DFT results

DFT (LDA) predicts that Y2ZrSb3 (I4/mmm) has an electronic density of states near the Fermi level (within about 0.4 eV) of 0.408 states/eV per atom.
DFT-r2SCAN predicts that monoclinic Mg2RhNiSb2 (C2/c, #15) has an electronic density of states near the Fermi level (within about 0.4 eV) of 0.547 states/eV per atom.
DFT-PBEsol predicts that a Co-on-Rh substitution in trigonal Y3IrRhPtZn3 (P3, #143) (1 of 6 replaced) has an electronic density of states near the Fermi level (within about 0.4 eV) of 0.556 states/eV per atom.
MVS gives a neutral Al-site vacancy (next to 6 Al, 2 Cu and 2 Ir) in tetragonal TiIrCuAl6 (P4mm, #99) (calculated in a cell of 36 atoms) an electronic density of states near the Fermi level (within about 0.4 eV) of 0.387 states/eV per atom.